tetragonal Nb₃B₂ (space group P4/mbm), isolated Sc solute atom / r2SCAN / heat of solution of Sc: 0.79 eV / heat of solution of Sc at saturation: 0.79 eV / change of volume by one atom of Sc: 1.6 Å³
Ti3AlC4 (space group Pm-3m), dilute Sc solute / r2SCAN / heat of solution of Sc: -2.08 eV / heat of solution of Sc at saturation: 0.20 eV / change of volume by one atom of Sc: 5.2 Å³
Ti3SiN (space group Cmcm), dilute Sc solute / r2SCAN / heat of solution of Sc: -0.39 eV / heat of solution of Sc at saturation: 0.54 eV / change of volume by one atom of Sc: 4.5 Å³
W2C (space group P-31m), dilute Sc solute / PBEsol / heat of solution of Sc: -1.41 eV / heat of solution of Sc at saturation: -0.40 eV / change of volume by one atom of Sc: 2.5 Å³
HfZr5N5 (space group C2/m), dilute Sc solute / r2SCAN / heat of solution of Sc: -0.91 eV / heat of solution of Sc at saturation: -0.07 eV / change of volume by one atom of Sc: -0.4 Å³
orthorhombic NiPdSi₂ (space group Pmc2₁), isolated Sc solute atom / r2SCAN / heat of solution of Sc: -0.79 eV / heat of solution of Sc at saturation: 1.32 eV / change of volume by one atom of Sc: 6.1 Å³
V5SiC2 (space group I4/mcm), dilute Sc solute / r2SCAN / heat of solution of Sc: 0.56 eV / heat of solution of Sc at saturation: 1.12 eV / change of volume by one atom of Sc: 6.3 Å³
hexagonal Co₃Pd (space group P6₃/mmc), isolated Sc solute atom / r2SCAN / heat of solution of Sc: -0.53 eV / heat of solution of Sc at saturation: 2.93 eV / change of volume by one atom of Sc: 8.6 Å³
rhombohedral MgZr₂N (space group R3̄m), isolated Sc solute atom / r2SCAN / heat of solution of Sc: -0.54 eV / heat of solution of Sc at saturation: 0.01 eV / change of volume by one atom of Sc: -1.0 Å³
hexagonal Ta₂N (space group P3̄1m), isolated Sc solute atom / r2SCAN / heat of solution of Sc: -1.23 eV / heat of solution of Sc at saturation: 0.48 eV / change of volume by one atom of Sc: 1.4 Å³